Simulation summary

Compound  System  Functional  Force pulling the GeO back (at 14.9 fs) [eV/Å]  Force pulling the GeO back (at 32.14 fs) [eV/Å]  Force pulling the GeO back (at 56.14 fs) [eV/Å]  Force pulling the GeO back (at 86.14 fs) [eV/Å]  Force pulling the GeO back (at 125.14 fs) [eV/Å]  Force pulling the GeO back (at 170.14 fs) [eV/Å]
initially clean asymmetric-dimer Ge(100)-p(2×2) with O added to a coverage of 6.3 × 10¹⁴ atoms/cm²  recoil ejection of GeO from the surface, kick along the outward normal to the group GeO as a whole with ligands that it shared with its neighbours, which has 1 Ge-O and 1 O-Ge bonds to the surface and whose Ge is outermost, 1.28 nm² cell at 0 K, one trajectory after a recoil of 7.037 eV  r²SCAN molecular dynamics  5.22  3.98  1.28  0.72  0.42  0.17